Computed values

We ran DFT-r2SCAN on TiTcH (P4/mmm) and found that its density is 7.43 g/cm³, its energy above competing phases is 139 meV/atom and its states at Fermi level is 0.35 per eV per atom.
When Re2Ga3Ge3 (Cmmm) is calculated with DFT-r2SCAN, the density is 9.09 g/cm³, the cohesive energy is 4.41 eV/atom and the states at Fermi level is 0.326 per eV per atom.
When InSnO2 (I4/mmm) is calculated with DFT-r2SCAN, the density is 6.07 g/cm³ and the cohesive energy is 4.29 eV/atom.
When VReSi4 (F222) is calculated with DFT-r2SCAN, the density is 7.67 g/cm³, the energy above competing phases is 85 meV/atom, the cohesive energy is 5.50 eV/atom and the states at Fermi level is 0.11 per eV per atom.
We ran r2SCAN+rVV10 on Rb2O2H(OH)·H2O (Pm) and found that its density is 2.96 g/cm³, its energy above competing phases is 141 meV/atom and its cohesive energy is 3.36 eV/atom.
When CuTaO3 (R-3c) is calculated with DFT-r2SCAN, the density is 8.83 g/cm³, the energy above competing phases is 80 meV/atom and the cohesive energy is 6.28 eV/atom.
When Tl3ScCl6 (P21/c) is calculated with DFT-r2SCAN, the density is 4.77 g/cm³, the energy above competing phases is 14 meV/atom and the cohesive energy is 3.53 eV/atom.
When MgH (Fm-3m) is calculated with DFT-PBE, the density is 1.79 g/cm³, the energy above competing phases is 362 meV/atom, the cohesive energy is 1.66 eV/atom and the states at Fermi level is 0.43 per eV per atom.
When HAsO2 (Pc) is calculated with r2SCAN+D4, the density is 3.47 g/cm³.
When calcite-type FeBO3 is calculated with DFT-r2SCAN, the density is 4.26 g/cm³, the energy above competing phases is 1 meV/atom and the cohesive energy is 5.99 eV/atom. When it is measured, the density is 4.28 g/cm³ (trigonal, 298 K, X-ray density).
When NiZn3 (Fm-3m) is calculated with DFT-r2SCAN, the density is 8.41 g/cm³, the cohesive energy is 2.40 eV/atom and the states at Fermi level is 0.31 per eV per atom.
We ran DFT-r2SCAN on CsLaHg2Cd2 (P-3m1) and found that its density is 7.31 g/cm³, its energy above competing phases is 31 meV/atom, its cohesive energy is 1.63 eV/atom and its states at Fermi level is 0.74 per eV per atom.
We ran DFT-r2SCAN on K2ZrV2O8 (P-3) and found that its density is 2.85 g/cm³, its energy above competing phases is 13 meV/atom and its cohesive energy is 5.84 eV/atom.
We ran DFT-r2SCAN on Sc2TcAg2 (P4/mmm) and found that its density is 7.40 g/cm³, its energy above competing phases is 49 meV/atom, its cohesive energy is 4.26 eV/atom and its states at Fermi level is 0.50 per eV per atom.
We ran r2SCAN+rVV10 on Ba2Mg3SiAs2 (P63/mmc) and found that its density is 3.88 g/cm³, its energy above competing phases is 48 meV/atom and its cohesive energy is 3.46 eV/atom.
When LiPbBi2 (P4/mmm) is calculated with DFT-r2SCAN, the density is 9.13 g/cm³, the cohesive energy is 2.37 eV/atom and the states at Fermi level is 0.411 per eV per atom.